compound & system & method & remark & result \\
\hline
bare (0001) face of ruthenium & reaction Hf(NMe2)4 → C8H23HfN4* + H* (by C-H scission; Hf(NMe2)4 = tetrakis(dimethylamido)hafnium) at a full inhibitor layer of hexamethyldisilazane (bound by SiMe3(NHSiMe3) → Si2C6H18N* + ½ H2; 1.9 per nm²), 1.57 nm² surface unit cell & r²SCAN+rVV10 & other bonds change too & dTS(C–H), reacting atoms 1.62 Å; dTS(H–Ru), reacting atoms 1.63 Å; dTS(C–Ru), reacting atoms 2.41 Å \\
bare β-Si3N4(0001) & etch step CH2F2(g) → CH2F (on 1 N) + F (on 1 Si) (CH2F2 breaking its C-F bond), 1.50 nm² cell & transition-state theory on HSE06-D3(BJ)//r²SCAN+rVV10 & not checked against measurements; the surface is metastable, as it has a lower form & base-10 logarithm of the first-order rate constant in s⁻¹ for reaction of the adsorbed reactant at 25 °C 8.3; base-10 logarithm of the first-order rate constant in s⁻¹ for reaction of the adsorbed reactant at 250 °C 10.2; base-10 logarithm of the first-order rate constant in s⁻¹ for reaction of the adsorbed reactant at 600 °C 11.3 \\